Mg-Sc-Ni compound MgSc2Ni (P4/mmm) by GGA-PBEsol -> minimum optical phonon frequency ω_min at the Γ point (imaginary modes negative) 136.8 1/cm
lanthanum chromium fluoride (LaCrF6) (Fm-3m), (001) face, film thickness 8.4 Å by HSE12s -> highest spin magnetic moment among all atomic sites 2.498 μ_B
Pt5Se2S2 (Pc) by GGA-PBEsol -> cell volume per atom 17.4 Å^3/atom
NaAgN2O4 (Fdd2), (100) face, film thickness 9.6 Å by BLYP -> calculated energy band gap 2.12 eV
chromium germanide (CrGe) (P6/mmm), (10-10) face, film thickness 18.6 Å by GGA-PBEsol -> average DOS within approximately ±0.2 eV of the Fermi level 0.826 states/eV per atom
HfTiMoSi6 (P2), Sc substituting for Ti, 1 in 4 by GGA-PBEsol -> average DOS within approximately ±0.4 eV of the Fermi level 0.300 states/eV per atom
Cs2MgCrH6 (P-3m1) by SevenNet-l3i5 (machine-learned potential) -> cell volume per atom 17.9 Å^3/atom
Zn-Ga-Al compound ZnGa4Al5 (P-1), germanium replacing gallium (site 2 of 2), site fraction 1/20 by HSE06 -> average DOS within approximately ±0.4 eV of the Fermi level 0.323 states/eV per atom